[PBE] cubic PbVO3, ferromagnetic order: formation energy = -1.88 eV/atom
[WC] TlLuTe2 in R-3m: calculated band gap = 0.54 eV
[PBE] ScInN2 in P3m1, +3.6% biaxial strain in the (0001) plane: lattice constant a = 3.694 Å, lattice constant c = 5.254 Å, density = 5.023 g/cm³, mean distance to the nearest neighbour = 2.151 Å, shortest distance from Sc to its first shell of neighbours = 2.119 Å, longest distance from Sc to its first shell of neighbours = 2.167 Å
[LDA] cubic BSb: static dielectric constant = 11.6
[PBE] Ta2MoVC4 in C2/m, +1% biaxial strain in the (001) plane: calculated band gap = 0.00 eV
[MACE-MPA-0 (machine-learned potential)] NiO in R-3m, ε = +2.4% along [0001], all other strain components zero: energy relative to the unstrained cell = 6.361 meV/atom, uniaxial stress, positive in tension = 8.960 GPa
[PBEsol] HoBi in Fm-3m, sheared by +3% between the [110] and [001] axes (remark: doubtful): density of states within about 0.2 eV of the Fermi level = 1.898 states/eV per atom, mean Fermi velocity = 1.413 10⁵ m/s, spin polarisation near the Fermi level = -79.30 %, energy relative to the unstrained cell = -10.40 meV/atom
[r²SCAN+D3(BJ)] ErHf in P-6m2: density of states within about 0.2 eV of the Fermi level = 3.022 states/eV per atom, mean Fermi velocity = 1.310 10⁵ m/s, spin polarisation near the Fermi level = -57.87 %, largest spin moment on one atom = 2.811 μB
[HSEsol] CrGeTe3, 2D form: ionization energy = 5.28 eV
[PET-OMat-S+D3(BJ) (machine-learned potential)] CdZn2S3 in Imm2, under biaxial strain of +0.5% in the (100) plane: volume = 21.3 Å³/atom
[PBE] TaSn2Se6 in P-3m1 (remark: doubtful: it includes the strain energy of another functional's geometry): formation energy = -0.41 eV/atom
[PBEsol] CoCu in P-6m2, under biaxial strain of +2.25% in the (10-10) plane: lattice constant c = 4.277 Å, density = 9.025 g/cm³, mean distance to the nearest neighbour = 2.443 Å, shortest distance from Co to its first shell of neighbours = 2.443 Å, longest distance from Co to its first shell of neighbours = 2.582 Å, strain normal to the (10-10) plane = -1.765 %
[rSCAN] ZrTi2VSi8 in Pmm2: density of states within about 0.4 eV of the Fermi level = 0.372 states/eV per atom
[SCAN] Li2HfMoO6 in R3: hole mass (harmonic mean over directions) = 1.954 m_e
[MACE-MPA-0 (machine-learned potential)] Mg2GeO2S2 in Cm, -1.2% biaxial strain in the (001) plane: energy relative to the unstrained cell = 1.784 meV/atom, mean in-plane stress, positive in tension = -1.561 GPa
[PBE+D3(BJ)] WMoSe4 in P-6m2, +4.5% biaxial strain in the (0001) plane, other dimensions held: mean distance to the nearest neighbour = 2.565 Å, shortest distance from Mo to its first shell of neighbours = 2.563 Å, longest distance from Mo to its first shell of neighbours = 2.563 Å
[B3LYP] YH3O3 in P63: calculated band gap = 6.30 eV
[PBEsol] TiTa2Nb3N6 in Cm, sheared by +4.5% between the [001] and [010] axes: density of states within about 0.4 eV of the Fermi level = 0.361 states/eV per atom, energy relative to the unstrained cell = 11.34 meV/atom, shear stress = 7.794 GPa
[PBE] TaNbMo2Co12 in P-6m2, under biaxial strain of -0.5% in the (0001) plane: density of states within about 0.4 eV of the Fermi level = 0.939 states/eV per atom, spin polarisation near the Fermi level = -8.59 %, largest spin moment on one atom = 0.417 μB, energy relative to the unstrained cell = 1.039 meV/atom, mean in-plane stress, positive in tension = -2.566 GPa
[r2SCAN] HfTiNbN3 in P3m1, under biaxial strain of -1.6% in the (0001) plane: density of states within about 0.2 eV of the Fermi level = 0.393 states/eV per atom
[PBEsol] AlGaB2As4 in P-42m: transverse speed of sound in a polycrystal = 3.632 km/s, elastic Debye temperature = 457.5 K
[PW91] FeF2 in P42/mnm: largest spin moment on one atom = 3.444 μB; vs expt.: ordered moment = 4 μB (for Fe, 23 K)
[PBEsol] cubic perovskite SrHfO3: lowest optical phonon at the zone centre (negative if imaginary) = -57.89 cm⁻¹
[SCAN] B5P3Sb2 in R3m: formation energy = 0.02 eV/atom